Computed values

amorphous silicon-carbon-oxygen (84 at.% Si, 9 at.% C and 7 at.% O, 2.411 g/cc) was studied in r²SCAN+rVV10 (remark: a learned potential made the glass), where its elastic modulus (E) equals 130.179 GPa, its mean bond length ⟨d⟩ equals 2.233 Å, its formation energy per atom (E_form) equals -0.039 eV/atom and its scalar pressure equals -1.398 GPa.
amorphous Si0.812N0.188:H (15 at.% H, 2.211 g/cc) was studied in r²SCAN+rVV10 (remark: a learned potential made the glass), where its elastic modulus (E) equals 101.772 GPa, its average coordination number equals 3.800, its mean bond length ⟨d⟩ equals 2.186 Å, its formation energy per atom (E_form) equals -0.074 eV/atom and its scalar pressure equals -1.122 GPa.
Within r²SCAN+rVV10, amorphous B:H (27 at.% H, 1.311 g/cc) (remark: a learned potential made the glass) is found to have an elastic modulus (E) of 62.916 GPa, an average coordination number of 5.955, a mean bond length ⟨d⟩ of 1.793 Å, a formation energy per atom (E_form) of 0.122 eV/atom and a scalar pressure of -1.564 GPa.
Within r²SCAN+rVV10, amorphous boron-nitrogen (65 at.% B and 35 at.% N, 2.547 g/cc) (remark: a learned potential made the glass) is found to have an elastic modulus (E) of 325.323 GPa, an average coordination number of 3.948, a mean bond length ⟨d⟩ of 1.604 Å, a formation energy per atom (E_form) of -0.542 eV/atom and a scalar pressure of 1.941 GPa.
Within r²SCAN+rVV10, amorphous Si61H16B15O8 at 2.380 g/cm³ (remark: a learned potential made the glass) is found to have an elastic modulus (E) of 116.033 GPa, an average coordination number of 4.023, a mean bond length ⟨d⟩ of 2.158 Å, a formation energy per atom (E_form) of -0.073 eV/atom and a scalar pressure of 3.546 GPa.
Within r²SCAN+rVV10, amorphous C:H (47 at.% H, 1.715 g/cc) (remark: a learned potential made the glass) is found to have an elastic modulus (E) of 91.200 GPa, an average coordination number of 3.456, a mean bond length ⟨d⟩ of 1.487 Å, a formation energy per atom (E_form) of 0.095 eV/atom and a scalar pressure of 5.763 GPa.
Within r²SCAN+rVV10, amorphous SiC2N (3.194 g/cc) (remark: a learned potential made the glass) is found to have an elastic modulus (E) of 369.214 GPa, an average coordination number of 3.496, a mean bond length ⟨d⟩ of 1.651 Å, a formation energy per atom (E_form) of -0.097 eV/atom and a scalar pressure of 12.203 GPa.
amorphous B0.681C0.319:H (28 at.% H, 1.775 g/cc) was studied in r²SCAN+rVV10 (remark: a learned potential made the glass), where its elastic modulus (E) equals 144.168 GPa, its average coordination number equals 4.828, its mean bond length ⟨d⟩ equals 1.704 Å, its formation energy per atom (E_form) equals 0.134 eV/atom and its scalar pressure equals 0.573 GPa.
amorphous SiB1.273 (1.993 g/cc) was studied in r²SCAN+rVV10 (remark: a learned potential made the glass), where its elastic modulus (E) equals 118.618 GPa, its average coordination number equals 4.845, its mean bond length ⟨d⟩ equals 2.024 Å, its formation energy per atom (E_form) equals 0.382 eV/atom and its scalar pressure equals -5.865 GPa.
Within r²SCAN+rVV10, amorphous C56H44 at 1.587 g/cm³ (remark: a learned potential made the glass) is found to have an elastic modulus (E) of 62.410 GPa, an average coordination number of 3.288, a mean bond length ⟨d⟩ of 1.448 Å, a formation energy per atom (E_form) of 0.094 eV/atom and a scalar pressure of 2.821 GPa.
Within r²SCAN+rVV10, amorphous B60N27H8Si5 at 2.475 g/cm³ (remark: a learned potential made the glass) is found to have an elastic modulus (E) of 282.124 GPa, an average coordination number of 4.303, a mean bond length ⟨d⟩ of 1.679 Å, a formation energy per atom (E_form) of -0.365 eV/atom and a scalar pressure of 2.014 GPa.
Within r²SCAN+rVV10, amorphous Si0.487N0.513:H (24 at.% H, 2.802 g/cc) (remark: a learned potential made the glass) is found to have an elastic modulus (E) of 201.934 GPa, a mean bond length ⟨d⟩ of 1.760 Å, a formation energy per atom (E_form) of -0.713 eV/atom and a scalar pressure of 6.087 GPa.
Within r²SCAN+rVV10, amorphous SiN0.235 (2.563 g/cc) (remark: a learned potential made the glass) is found to have an elastic modulus (E) of 142.620 GPa, an average coordination number of 3.827, a mean bond length ⟨d⟩ of 2.171 Å, a formation energy per atom (E_form) of -0.102 eV/atom and a scalar pressure of 1.383 GPa.
amorphous SiC0.316 (2.161 g/cc) was studied in r²SCAN+rVV10 (remark: a learned potential made the glass), where its elastic modulus (E) equals 114.981 GPa, its mean bond length ⟨d⟩ equals 2.179 Å, its formation energy per atom (E_form) equals 0.339 eV/atom and its scalar pressure equals -6.109 GPa.
amorphous C81H19 at 2.298 g/cm³ was studied in r²SCAN+rVV10 (remark: a learned potential made the glass), where its elastic modulus (E) equals 298.518 GPa, its average coordination number equals 3.346, its mean bond length ⟨d⟩ equals 1.476 Å, its formation energy per atom (E_form) equals 0.425 eV/atom and its scalar pressure equals 3.525 GPa.
amorphous C:H (5 at.% H, 3.254 g/cc) was studied in r²SCAN+rVV10 (remark: a learned potential made the glass), where its elastic modulus (E) equals 814.031 GPa, its average coordination number equals 3.818, its mean bond length ⟨d⟩ equals 1.516 Å, its formation energy per atom (E_form) equals 0.591 eV/atom and its scalar pressure equals 19.890 GPa.
Within r²SCAN+rVV10, amorphous Si0.832N0.168:H (5 at.% H, 2.418 g/cc) (remark: a learned potential made the glass) is found to have an elastic modulus (E) of 124.109 GPa, an average coordination number of 3.829, a mean bond length ⟨d⟩ of 2.201 Å, a formation energy per atom (E_form) of -0.051 eV/atom and a scalar pressure of 0.165 GPa.
Within r²SCAN+rVV10, amorphous Si0.2C0.637N0.163:H (20 at.% H, 2.572 g/cc) (remark: a learned potential made the glass) is found to have an elastic modulus (E) of 235.893 GPa, an average coordination number of 3.477, a mean bond length ⟨d⟩ of 1.633 Å, a formation energy per atom (E_form) of -0.003 eV/atom and a scalar pressure of 7.488 GPa.
Within r²SCAN+rVV10, amorphous Si0.845N0.155:H (16 at.% H, 2.346 g/cc) (remark: a learned potential made the glass) is found to have an elastic modulus (E) of 112.053 GPa, an average coordination number of 3.840, a mean bond length ⟨d⟩ of 2.200 Å, a formation energy per atom (E_form) of -0.026 eV/atom and a scalar pressure of 1.940 GPa.
amorphous C:H (7 at.% H, 2.375 g/cc) was studied in r²SCAN+rVV10 (remark: a learned potential made the glass), where its elastic modulus (E) equals 313.551 GPa, its average coordination number equals 3.215, its mean bond length ⟨d⟩ equals 1.454 Å, its formation energy per atom (E_form) equals 0.532 eV/atom and its scalar pressure equals 2.309 GPa.
Within r²SCAN+rVV10, amorphous Si35N30C20H15 at 2.798 g/cm³ (remark: a learned potential made the glass) is found to have an elastic modulus (E) of 245.897 GPa, a mean bond length ⟨d⟩ of 1.782 Å, a formation energy per atom (E_form) of -0.502 eV/atom and a scalar pressure of -0.265 GPa.
Within r²SCAN+rVV10, amorphous B51N32H17 at 2.584 g/cm³ (remark: a learned potential made the glass) is found to have an elastic modulus (E) of 375.691 GPa, an average coordination number of 4.080, a mean bond length ⟨d⟩ of 1.605 Å, a formation energy per atom (E_form) of -0.519 eV/atom and a scalar pressure of 6.301 GPa.
Within r²SCAN+rVV10, amorphous Si60C40 at 2.569 g/cm³ (remark: a learned potential made the glass) is found to have an elastic modulus (E) of 202.646 GPa, a mean bond length ⟨d⟩ of 2.022 Å, a formation energy per atom (E_form) of 0.231 eV/atom and a scalar pressure of -8.103 GPa.
Within r²SCAN+rVV10, amorphous silicon-carbon-oxygen-hydrogen (51 at.% Si, 25 at.% C, 5 at.% O and 19 at.% H, 1.943 g/cc) (remark: a learned potential made the glass) is found to have an elastic modulus (E) of 80.000 GPa, a mean bond length ⟨d⟩ of 2.013 Å, a formation energy per atom (E_form) of -0.004 eV/atom and a scalar pressure of -3.671 GPa.
Within r²SCAN+rVV10, amorphous SiC0.868N0.763 (2.188 g/cc) (remark: a learned potential made the glass) is found to have an elastic modulus (E) of 145.025 GPa, an average coordination number of 3.297, a mean bond length ⟨d⟩ of 1.774 Å, a formation energy per atom (E_form) of -0.096 eV/atom and a scalar pressure of -4.552 GPa.
Within r²SCAN+rVV10, amorphous silicon-carbon-oxygen (14 at.% Si, 76 at.% C and 10 at.% O, 2.637 g/cc) (remark: a learned potential made the glass) is found to have an elastic modulus (E) of 281.180 GPa, an average coordination number of 3.215, a mean bond length ⟨d⟩ of 1.570 Å, a formation energy per atom (E_form) of 0.019 eV/atom and a scalar pressure of 2.473 GPa.
Within r²SCAN+rVV10, amorphous Si42N32H26 at 2.024 g/cm³ (remark: a learned potential made the glass) is found to have an elastic modulus (E) of 84.744 GPa, a mean bond length ⟨d⟩ of 1.886 Å, a formation energy per atom (E_form) of -0.520 eV/atom and a scalar pressure of -1.795 GPa.
amorphous SiB2.292N0.875 (2.446 g/cc) was studied in r²SCAN+rVV10 (remark: a learned potential made the glass), where its elastic modulus (E) equals 208.976 GPa, its average coordination number equals 4.310, its mean bond length ⟨d⟩ equals 1.829 Å, its formation energy per atom (E_form) equals -0.138 eV/atom and its scalar pressure equals -2.085 GPa.
Within r²SCAN+rVV10, amorphous C:H (16 at.% H, 2.822 g/cc) (remark: a learned potential made the glass) is found to have an elastic modulus (E) of 540.068 GPa, an average coordination number of 3.605, a mean bond length ⟨d⟩ of 1.506 Å, a formation energy per atom (E_form) of 0.461 eV/atom and a scalar pressure of 15.074 GPa.
Within r²SCAN+rVV10, amorphous Si:H (12 at.% H, 2.167 g/cc) (remark: a learned potential made the glass) is found to have an elastic modulus (E) of 99.601 GPa, a mean bond length ⟨d⟩ of 2.359 Å, a formation energy per atom (E_form) of 0.249 eV/atom and a scalar pressure of -0.124 GPa.
amorphous B0.548C0.315N0.137:H (27 at.% H, 1.783 g/cc) was studied in r²SCAN+rVV10 (remark: a learned potential made the glass), where its elastic modulus (E) equals 126.530 GPa, its average coordination number equals 3.796, its mean bond length ⟨d⟩ equals 1.611 Å, its formation energy per atom (E_form) equals -0.079 eV/atom and its scalar pressure equals -0.988 GPa.